a-InGaZnO4 (cooling rate 270 K/ps), O atom (bonded to 2 In and 1 Zn at 1.96 to 2.10 Å), defect-free, quenched sample 8 by DFT-r2SCAN (remark: such values missed their lab check; a learned potential made the glass) => ¹⁷O quadrupole coupling constant (C_Q) 5.88 MHz, asymmetry ηQ of the quadrupole coupling tensor 0.75
the reaction CH3C(O)2CHC(CH3)O* → acac* + O* on Cu(111), acac: acetylacetonate by RPBE//rev-vdW-DF2 => intrinsic activation energy of the surface step, from the adsorbed reactant 0.21 eV
bare RuAl (110) substrate, surface Ru atom (bonded to 6 Al and 4 Ru, and to O of the adsorbate; level with the adsorbate-free surface's top heavy atom; one of 2 alike) beside reacted RuO4 (split into O2Ru (on Al and Ru) and 2 × O (on Al and Ru)), coverage 1.00 per nm² by PBEsol ΔSCF on r2SCAN+rVV10 geometries (remark: its lab check passed, but had no case like this; its calibration, in a metal, may not carry over; other products may be lower) => Ru 3d5/2 XPS peak position on a Fermi-referenced binding-energy scale calibrated with one measured line 278.98 eV
gaseous Htriaz⁺, doublet, rearranged, cation of: 1,3-diisopropyltriazene by ωB97X-D3(BJ) (remark: the ion is at best metastable) => shortest C–H distance 1.099 Å, shortest C-C distance 1.495 Å, shortest C–N distance 1.332 Å, shortest N-N distance 1.297 Å, shortest N–H distance 1.016 Å
amorphous Al2O3 surface bearing 7.2 OH groups per nm², H2 adsorbed on a full inhibitor layer of pyrrole (bound by pyrrole + OH* → C4H4N* + H2O; 2.7 per nm²), 1.11 nm² cell by HSE06-D3(BJ)//r2SCAN+rVV10 (remark: r2SCAN+rVV10 missed its lab check on layers' densities and losses; one patch of a glass that a learned potential made; the slab has a lower form) => molecular adsorption energy (negative if bound) -0.13 eV
gas-phase reaction Pt(CH3)2(cod) → Pt(cyclo[CH2CH2CHCHCH2CHCHCH])(CH3) + CH4, cod: 1,5-cyclooctadiene by rev-vdW-DF2//PBE0-D3(BJ) (remark: not checked against measurements) => enthalpy change for the reaction at 298 K 94.9 kJ/mol
GaN(10-10)-supported Co_4 cluster (bare support), unreacted with the surface by DFT-PBEsol (remark: the same calculation in r2SCAN+rVV10 missed its lab check; the flat form isn't level) => energy of the heaped or upright form less the flat-lying form 0.43 eV
initial complex formed between NbI5 and SiF2 in the gas phase en route to the insertion product Nb(SiF2I)I4, singlet by ωB97X-D3(BJ) => Nb–I distance (bond broken in the reaction) 2.81 Å, Mayer bond order (MBO) of the Nb–I bond cleaved during the reaction 0.87, Nb–Si distance (bond formed in the reaction) 3.49 Å, Mayer bond order for the niobium–silicon bond established in the course of the reaction 0.06, Si–I distance (bond formed in the reaction) 2.84 Å, Mayer bond order for the silicon–iodine bond established in the course of the reaction 0.48
the reactant complex of the gas-phase oxidative addition Ir(acac) + SiH2Cl2 → Ir(SiH2Cl)(acac)Cl, singlet; acac: acetylacetonate by ωB97M-V//ωB97X-D3(BJ) (remark: not checked against measurements) => H − H(separated reactants) at 298 K -90.9 kJ/mol
Hf3Ni2Si3 in Cmcm, r2SCAN structure, axes a < b < c by r2SCAN + Boltzmann transport with a constant mean free path (remark: this method missed its lab check) => apparent carrier density 1/(e·abs(⟨RH⟩)) at 295 K 2.60 ×10²² cm⁻³, 295 K Hall mobility per nm of MFP 1.30 cm2/V·s
the reaction Ta(CH3CH(CH2)CH3)Br4* + H* → TaBr4* + CH3CH(CH3)CH3* on Al-terminated Al3Ta(110) by rev-vdW-DF2 (remark: this method puts whole depositions too far uphill) => surface reaction energy ΔE, each adsorbate in its own cell -1.77 eV
4H-SiC in P63mc, silver-on-carbon substitution, on the 2b site with 4 Si neighbours at a mean 1.88 Å by DFT-HSE06 => Ag–Si nearest-neighbour bond length for charge +3 2.32 Å, off-centre displacement of the Ag atom at charge +3 0.06 Å, Ag–Si nearest-neighbour bond length for charge +2 2.28 Å, off-centre displacement of the Ag atom at charge +2 0.20 Å, Ag–Si nearest-neighbour bond length for charge +1 2.22 Å, off-centre displacement of the Ag atom at charge +1 0.35 Å
gaseous InPhCl2 by PBE0-D3(BJ) => electric dipole moment 4.34 D, HOMO energy level -7.93 eV, theoretical E_gap (HOMO-LUMO) 6.06 eV, zero-point energy (ZPE) 243.2 kJ/mol, entropy at 298 K and standard pressure 418 J/(mol K), harmonic vibrational frequency of the most intense IR band 364 1/cm
amorphous MoO3 with 4.1 OH per nm² (a model of molybdenum's native oxide), Mo(CO)6 adsorbed, 1.46 nm² cell by r2SCAN+rVV10 (remark: one patch of a glass that a learned potential made) => difference in cell dipole moment, after minus before adsorption (positive if its positive end points outward) 0.08 e Å, shift in the adsorption energy due to zero-point vibrations 0.03 eV, entropy of adsorption in the harmonic approximation at 250 °C and 1 bar -172 J/(mol K)
Pd5Cu5B2 in F-43m, r2SCAN structure by r2SCAN with spin–orbit coupling => Fermi velocity averaged over the Fermi surface 4.35 ×10⁵ m/s
free pair of neutral carbon and platinum atoms, lowest electronic state found, positive if the Pt end is positive by scalar-relativistic r2SCAN => dipole moment at R = 0.5 Å -0.49 D, dipole moment at R = 0.6 Å -2.86 D, dipole moment at R = 0.7 Å -5.27 D, dipole moment at R = 0.8 Å -3.80 D, dipole moment at R = 0.9 Å -2.74 D, dipole moment at R = 1 Å -1.81 D
In2O3 (Ia-3) with Al on 1.56% of the In sites (4.8×10²⁰ cm⁻³), periodic array of neutral dopants, site beside 6 O, at the undoped r2SCAN lattice, site symmetry -3, no spin-orbit coupling by DFT-r2SCAN (remark: not checked against measurements; another form is close in energy, and other methods may prefer it) => free-carrier-to-dopant ratio n_free/N_dop (carriers in host bands) 0.00
Si2N2O in Cmc21, silicon–oxygen divacancy, charge -1, spin 1/2, about C1 symmetry, nucleus: Si with 1 O at 1.64 Å and 3 N at 1.69 to 1.76 Å, 1.69 Å from the atom with the most spin by PBEsol on HSE06 geometries (remark: the isotropic part lacks core polarization) => ²⁹Si isotropic hyperfine coupling constant 24.7 MHz, anisotropic HF interaction constant b for ²⁹Si (defined by A∥ = a + 2b) -2.01 MHz
bare W(110), reaction AlMe3 → C3H8Al* + H* (by C-H scission; AlMe3 = trimethylaluminium) at a full inhibitor layer of butanethiol (bound by BuSH → C4H9* + S* + ½ H2; 2.7 per nm²), 1.48 nm² cell by r2SCAN+rVV10 (remark: the inhibitors move aside, over an unknown barrier) => qB(reacting W, TS) from Bader charge analysis 0.34 e, qB(reacting C, TS) from Bader charge analysis -0.96 e, qB(reacting H, TS) from Bader charge analysis -0.17 e
H–Si(110) (every top-layer Si singly H-terminated), reaction Si-H* + BCl3 → Si-BCl2* + HCl, 1.25 nm² cell by rev-vdW-DF2//r2SCAN+rVV10 (remark: not checked against measurements) => E(adsorbed products) − E(separated reactants) 0.63 eV, ΔE_rxn (separated reactants → separated products) 0.79 eV, desorption energy E_des of the gas-phase product 0.15 eV
the L12 Al3Sc(111) / 11 atomic planes of N-terminated rock-salt TiN(111) / L12 Al3Sc(111) junction, listed from the bottom up, matched at 1:4:1 surface cells, strained by up to 2.3%, close-packed rows parallel, the two leads aligned by PBEsol + Landauer transport (remark: the same calculation in r2SCAN missed its lab check on sharp joins of pure metals; an idealized interface) => resistance–area product (RA) 4.41 fΩ m², mean electron reflectivity 70.6 %, area-normalised Landauer conductance, G/A 0.1600 ×10¹⁵ S/m²
bare TiN (100) substrate, N atom (bonded to 2 C and Hf, and to Ti of the surface; N-C 1.46 to 1.47 Å, N-Hf 2.29 Å, N-surface Ti 2.28 Å; one of 2 alike) of intact adsorbed HfCp(NMe2)3, coverage 0.86 per nm² by r2SCAN ΔSCF on r2SCAN+rVV10 geometries (remark: not checked against measurements) => initial-state part of the N 1s shift (relative to N bonded to 2 C and Hf in gaseous HfCp(NMe2)3, after adding the adsorbate-free surface's work function) 0.84 eV
free pair of neutral calcium and lanthanum atoms, lowest electronic state found, spin-unrestricted by scalar-relativistic r2SCAN => number of unpaired electrons (nα − nβ) at r = 1.4 Å 5, number of unpaired electrons (nα − nβ) at r = 1.5 Å 3, number of unpaired electrons (nα − nβ) at r = 1.6 Å 3, number of unpaired electrons (nα − nβ) at r = 1.8 Å 3, number of unpaired electrons (nα − nβ) at r = 2 Å 3, number of unpaired electrons (nα − nβ) at r = 2.2 Å 3
F-covered α-cristobalite SiO2(101) (F coverage = 4.9 nm⁻²), intact adsorbed ZrCl4, coverage 0.61 per nm² by r2SCAN on r2SCAN+rVV10 geometries => adsorbate-induced vacuum level shift relative to the adsorbate-free surface 0.24 eV